Computed values

r²SCAN predicts that interstitial H at the coincidence interface of NiAl(110) with N-terminated wurtzite AlN(000-1) (most stable interstitial site, one solute atom per 0.93 nm², matched at 8:11 surface cells, rotated by 12.4°, AlN strained by 3.7% and -2.7%) (remark: not checked against measurements; an idealized interface, with no sites tried inside the AlN) has a segregation energy referenced to an interstitial site in bulk NiAl (negative values favor segregation) of -0.88 eV.